Simulation summary

Formula  Symmetry  System  Theory  Remark  Result
Co$_{3}$NiSi$_{8}$  C2/m, No. 12  +2% strain applied along the [100] axis  PBE  -  maximum distance from Si to its first-shell neighbors 2.372 angstrom; average strain perpendicular to the loading direction -0.522 %
Ag$_{4}$CuPdSn$_{2}$  Pm, No. 6  biaxially strained by +0.75% in the (001) plane  vdW-DF-C09  -  density of states within about 0.2 eV of the Fermi energy 0.296 states/eV per atom
Mg$_{3}$STe$_{2}$  P-3m1, No. 164  -  WC  -  computed electronic band gap 0.46 eV
TiW  P21/m  -  PBEsol  without LO-TO splitting  highest optical phonon frequency at Γ 264 cm-1